Simulation summary

r²SCAN+rVV10 gives a surface N atom (bonded to 2 Si, and to Hf of the adsorbate; 1.4 Å below the adsorbate-free surface's top heavy atom) beside the adsorbed product of the step N-H* + Hf(OMe)4 → N-Hf(OMe)3* + MeOH on β-Si3N4(0001) with 6.0 NH2 and 6.0 NH per nm² (coverage 0.67 per nm²) (remark: the product may have lower forms) a d$_{min}$(N–Si) of 1.68 angstrom, a maximum N–Si bond length of 1.69 angstrom and a N(surface)-Hf(adsorbate) bond distance of 2.17 angstrom.